Computed values

PbSnTeSe (Pmm2, no. 25) (-1.5% uniaxial deformation along [100], cell otherwise fixed) was studied in MS-B86bl, where its energy relative to the unstrained structure equals 1.624 meV atom⁻¹ and its uniaxial normal stress (compression negative) equals -1.013 GPa.
Within PBEsol, CoPd2 (Immm) is found to have a maximum distance from Co to its first-shell neighbors of 2.734 angstrom.
Within PBEsol, BaSrAg2Au2Sn2Se8 (P2, no. 3) (ε_biax = +1% in the (001) plane) is found to have an atomic volume of 27.1 Å³ per atom.
AlMo5 (Cmmm, no. 65) (ε_biax = -1.5% in the (010) plane) was studied in HSEsol, where its computed band gap E_g equals 0.00 eV.
B2 IrAl (Pm-3m) was studied in PET-OMat-S (machine-learned potential), where its longitudinal sound speed in the polycrystalline material equals 5.243 km/s, its v_t (polycrystal) equals 2.777 km/s and its elastic Debye temperature θ_D equals 386.3 K.
Zr3NbCN2 (Imm2, no. 44) was studied in LDA, where its electronic DOS in a window of about ±0.2 eV centered on the Fermi energy equals 0.469 states/eV per atom.
Ti2Ag3 (I4/mmm, no. 139) (under 10 GPa) was studied in r²SCAN, where its atomic volume equals 16.0 Å³ per atom.
Within PBEsol, KCdCO3H (P-6m2) (on the lattice of KCdCO3F) is found to have an electron effective mass m* of 0.33 m_0.